Task: estimate the r2SCAN meta-GGA result for an O atom (neighbours Ga at 1.82 Å (which has 4 O), Zn at 2.01 Å (4 O), In at 2.28 Å (5 O), In at 2.46 Å (6 O); 3.28 Å from the defect) at an O vacancy (charge +2; the missing O was bonded to 3 In; nearest metals In at 2.3 Å, In at 2.4 Å, In at 2.5 Å, Zn at 3.2 Å and In at 3.4 Å) in amorphous In-Ga-Zn oxide (In:Ga:Zn = 2:1:2) (remark: such values missed their lab check; a learned potential made the glass; includes a lasting rearrangement of the glass).
Answer: ¹⁷O C_Q 3.00 MHz and electric-field-gradient (EFG) asymmetry η 0.64

Q: What does r2SCAN with semicore states give for an O atom (bonded to 2 In and 1 Ga at 1.92 to 2.15 Å) in amorphous indium-gallium oxide (1:2 In:Ga) (non-defective cell, melt-quench realization 7) (remark: such values missed their lab check; a learned potential made the glass)?
A: The ¹⁷O C_Q is 4.22 MHz.

Q: What does HSE06 on r2SCAN geometries give for an O atom (bonded to 3 In and 1 Ga; to 2 In and 2 Ga without the defect; 2.36 Å from the defect) at an O vacancy (charge +2; the missing O was bonded to 3 In; nearest metals In at 2.3 Å, In at 2.5 Å, In at 2.8 Å, In at 3.0 Å and In at 3.1 Å) in a-InGaZnO (In:Ga:Zn = 4:1:1) (remark: such values missed their lab check; a learned potential made the glass)?
A: The ¹⁷O C_Q is 3.37 MHz.

Task: estimate the r2SCAN meta-GGA result for an O atom (bonded to 4 Zn; 3.07 Å from the defect) at an O vacancy holding two H (charge 0; as two H on metals; the missing O was bonded to 4 Zn; nearest metals Zn at 1.6 Å, Zn at 1.8 Å, Zn at 2.3 Å, Zn at 2.6 Å and Zn at 3.4 Å) in amorphous Ga-Zn oxide (Ga:Zn = 1:2) (remark: such values missed their lab check; a learned potential made the glass; the sign means little, as η is near 1).
Answer: ¹⁷O C_Q -1.66 MHz and electric-field-gradient (EFG) asymmetry η 0.92

Task: estimate the r2SCAN with semicore states result for an O atom (bonded to 3 In at 2.04 to 2.09 Å) (the higher in coupling of 2 such) in amorphous indium-zinc oxide (2:1 In:Zn) (non-defective cell, melt-quench realization 3) (remark: such values missed their lab check; a learned potential made the glass).
Answer: ¹⁷O C_Q 6.22 MHz

Task: estimate the HSE06 on r2SCAN geometries result for an O atom (bonded to 1 Ga and 3 Zn; 3.16 Å from the defect) at an O vacancy (charge +2; the missing O was bonded to 4 Zn; nearest metals Zn at 1.9 Å, Zn at 2.0 Å, Zn at 2.3 Å, Zn at 2.4 Å and Ga at 2.9 Å) in amorphous gallium-zinc oxide (1:5 Ga:Zn) (remark: such values missed their lab check; a learned potential made the glass).
Answer: ¹⁷O C_Q 5.26 MHz

Q: What does LAK on r2SCAN geometries give for an O atom (bonded to 2 In and 2 Zn; 3.40 Å from the defect) at an O vacancy holding one H (charge -1; as H on metal; the missing O was bonded to 1 In and 3 Zn; nearest metals Zn at 2.2 Å, Zn at 2.2 Å, Zn at 2.2 Å, In at 2.3 Å and Zn at 2.7 Å) in amorphous indium-zinc oxide (1:1 In:Zn) (remark: such values missed their lab check; a learned potential made the glass; it may ionize in a larger cell; metals trap two of the electrons, and in HSE06 such forms are almost never as stable as charge +1)?
A: The ¹⁷O C_Q is 2.65 MHz.

Task: estimate the LAK on r2SCAN geometries result for an O atom (neighbours Ga at 1.84 Å (which has 4 O), Ga at 1.85 Å (4 O), Ga at 1.92 Å (5 O); 3.8 Å from the defect) at interstitial H (charge -1; as H on metal; nearest metals Ga at 1.6 Å, Ga at 2.6 Å, Ga at 2.7 Å, Ga at 2.8 Å and Zn at 2.9 Å) in amorphous gallium-zinc oxide (5:1 Ga:Zn) (remark: such values missed their lab check; a learned potential made the glass; usually not the lowest form at this charge).
Answer: ¹⁷O C_Q 5.88 MHz and electric-field-gradient (EFG) asymmetry η 0.55

Task: estimate the LAK on r2SCAN geometries result for an O atom (bonded to 2 In and 2 Zn; 3.09 Å from the defect) at interstitial H (charge -1; as H on metal; nearest metals Zn at 1.6 Å, Zn at 1.7 Å, In at 2.9 Å, In at 2.9 Å and Zn at 3.0 Å) in a-InGaZnO (In:Ga:Zn = 1:1:4) (remark: such values missed their lab check; a learned potential made the glass; usually not the lowest form at this charge).
Answer: ¹⁷O C_Q -2.46 MHz

Task: estimate the r2SCAN with semicore states result for an O atom (bonded to 3 In and 1 Ga at 1.88 to 2.35 Å) in a-InGaZnO (In:Ga:Zn = 3:2:1) (non-defective cell, melt-quench realization 6) (remark: such values missed their lab check; a learned potential made the glass).
Answer: ¹⁷O C_Q 2.72 MHz

Task: estimate the LAK on r2SCAN geometries result for an O atom (bonded to 1 In and 2 Ga; 2.32 Å from the defect) at an O vacancy holding one H (charge +1; as H on metal; the missing O was bonded to 3 Ga; nearest metals Ga at 1.7 Å, Ga at 2.1 Å, Ga at 2.2 Å, Ga at 3.4 Å and Ga at 3.6 Å) in amorphous indium-gallium oxide (1:5 In:Ga) (remark: such values missed their lab check; a learned potential made the glass; the structure isn't a minimum in HSE06).
Answer: ¹⁷O C_Q 5.48 MHz

Q: What does LAK on r2SCAN geometries give for an O atom (bonded to 4 In; to 3 In without the defect; 3.41 Å from the defect) at an O vacancy with one H 4.2 Å away (charge -1; as H on metal; the missing O was bonded to 2 In and 2 Ga; the metals nearest to the vacant site are In at 1.6 Å, Zn at 1.8 Å, Ga at 1.9 Å, Ga at 3.1 Å and Ga at 3.6 Å) in a-InGaZnO (In:Ga:Zn = 2:3:1) (remark: such values missed their lab check; a learned potential made the glass; it may ionize in a larger cell; metals trap two of the electrons, and in HSE06 such forms are almost never as stable as charge +1)?
A: The ¹⁷O C_Q is 2.61 MHz.

Task: estimate the LAK on r2SCAN geometries result for an O atom (bonded to 1 In, 1 Ga and 1 Zn; to 1 In, 1 Ga and 2 Zn without the defect; 2.63 Å from the defect) at an O vacancy (charge +2; the missing O was bonded to 3 In and 1 Zn; nearest metals In at 2.2 Å, In at 2.4 Å, In at 2.4 Å, Zn at 2.9 Å and Ga at 3.5 Å) in a-InGaZnO (In:Ga:Zn = 2:1:1) (remark: such values missed their lab check; a learned potential made the glass; includes a lasting rearrangement of the glass).
Answer: ¹⁷O C_Q 4.86 MHz

Task: estimate the HSE06 on r2SCAN geometries result for an O atom (bonded to 2 In and 1 Zn; 3.10 Å from the defect) at an O vacancy (charge 0; the missing O was bonded to 1 In and 3 Zn; nearest metals Zn at 1.6 Å, Zn at 1.8 Å, Zn at 1.8 Å, In at 2.6 Å and Zn at 3.1 Å) in amorphous In-Zn oxide (In:Zn = 1:3) (remark: such values missed their lab check; a learned potential made the glass).
Answer: ¹⁷O C_Q 6.44 MHz

Q: What does LAK on r2SCAN geometries give for an O atom (bonded to 1 In and 2 Ga at 1.82 to 2.11 Å) (the lower in coupling of 2 such) in amorphous indium-gallium oxide (1:1 In:Ga) (non-defective cell, melt-quench realization 7) (remark: such values missed their lab check; a learned potential made the glass)?
A: The ¹⁷O C_Q is 4.71 MHz.

Task: estimate the r2SCAN with semicore states result for an O atom (bonded to 2 In, 1 Ga and 1 Zn at 2.00 to 2.13 Å) in a-InGaZnO (In:Ga:Zn = 1:4:1) (non-defective cell, melt-quench realization 8) (remark: such values missed their lab check; a learned potential made the glass).
Answer: ¹⁷O C_Q 1.63 MHz